Al at the Σ3 (111)[1-10] symmetric tilt grain boundary in bcc W, substituting on the most compressed W site, one solute atom per 0.70 nm²
functional: DFT-r2SCAN
remark: this method missed its lab check
E_seg relative to a substitutional site in bulk W (negative if bound): -0.44 eV